The (201) surface plane of Th2Rh2Pb (space group P4/mbm, no. 127) was studied in RPBE, where its ΔE_N (RPBE) equals -0.92 eV.
Within GGA-PBE, MgPt8Ag (space group C2/m, no. 12) is found to have a D_calc of 17.86 g cm⁻³, an E_hull (compound itself excluded from the hull) of 18 meV/atom, a cohesive energy (E_coh) of 5.08 eV/atom and a density of states at the Fermi level of 0.96 per eV per atom.
Within r2SCAN+rVV10, LiAuO2 (space group I4122, no. 98) is found to have a D_calc of 8.47 g cm⁻³ and a cohesive energy (E_coh) of 3.81 eV/atom.
Within VASP (PBEsol with hybrid band edges), Be-doped GaSb (10^19.18 cm⁻³) grown at 400 °C with an anion share of 0.65 is found to have a common logarithm of the number of holes per cubic centimeter of 19.18, a log10 of the compensating charge concentration in cm⁻³ of 13.55 and a supersaturation of the dopant of -0.0637 eV.
Within r2SCAN+rVV10, CsC2 (space group P63/mmc, no. 194) (NM calculation) is found to have a D_calc of 3.08 g cm⁻³, a cohesive energy (E_coh) of 5.41 eV/atom and a density of states at the Fermi level of 0.45 per eV per atom.
Within our DFT code (r2SCAN), P-doped ZnTe (10^19.23 cm⁻³) grown at 1000 °C with an anion share of 0.23 is found to have a common logarithm of the number of holes per cubic centimeter of 19.23 and a supersaturation of the dopant of -0.660 eV.
Within GGA-PBE, NaAuGe (space group Imm2) is found to have a D_calc of 7.71 g cm⁻³, an E_hull (compound itself excluded from the hull) of -50 meV/atom, a cohesive energy (E_coh) of 2.93 eV/atom and a density of states at the Fermi level of 0.28 per eV per atom.
Within VASP (RPBE), the Cu/Ir/Pd(111) surface strained by −2% and held at 190 °C is found to have a minimum energy change for swapping with a second-layer atom of 0.05 eV, an energy change upon adsorption of CO of -0.710 eV, an adsorbate–substrate stretch frequency of on-top CO of 408 cm-1 and a vibrational frequency of the C–O stretch of CO on the atop site of 2045 cm-1.
CsLa8Sb4 (space group P4/mmm) (no spin) was studied in GGA-PBE, where its D_calc equals 5.08 g cm⁻³, its cohesive energy (E_coh) equals 4.13 eV/atom and its density of states at the Fermi level equals 1.03 per eV per atom.
HfO2: the (−111) surface of monoclinic HfO2 with 1 C, 2 F and 3 H added, structure 7b0855 was studied in our DFT code (PBEsol), where its E_rel (start = 0) equals -0.77 eV.
Within r2SCAN+rVV10, KNaMg2Cl6 (space group R3, no. 146) is found to have a self-trapping energy of the hole polaron of 1.08 eV and a STH level depth of 3.00 eV.
Experimentally, Sn (A5, I41/amd) has a work function of 4.31 eV (photoelectric). Within r2SCAN meta-GGA, the (112) surface plane of β-elemental tin is found to have a workfunction of 4.22 eV.